Simulation summary

r2SCAN+rVV10 predicts that YGa$_{2}$(10$\bar{1}$1) grown on K$_{3}$Bi(0001), lattice match 2 has a shortest distance across of 3.17 Å and an interface dipole of 2.16 eV.
r2SCAN+rVV10 predicts that Ag(100) grown on La$_{2}$O$_{2}$Se(01$\bar{1}$1) has a shortest distance across of 2.48 Å and an interface dipole of 1.17 eV.
r2SCAN+rVV10 predicts that R-3m PtCoO2(01-12) on P-43m Cu3TaTe4(100), fit 2 has a shortest distance across of 2.54 Å and an interface dipole of 0.417 eV.
r2SCAN+rVV10 predicts that Al(100) grown on ScPtSb(100) has a shortest distance across of 2.51 Å and an interface dipole of 0.338 eV.
r2SCAN+rVV10 predicts that Ag(110) grown on SnSe(100) [Pnma] has a shortest distance across of 2.72 Å and an interface dipole of 0.286 eV.
r2SCAN+rVV10 predicts that Pm-3m TbMg(110) on R-3 La4Ti3O12(10-14), fit 4 has a shortest distance across of 2.06 Å and an interface dipole of 0.962 eV.
r2SCAN+rVV10 gives CaS(100) grown on Si(100), lattice match 3 a shortest distance across of 2.33 Å and an interface dipole of -1.93 eV.
r2SCAN+rVV10 gives P-3m1 ZrS2(0001) on Fd-3m C(111) a shortest distance across of 1.78 Å.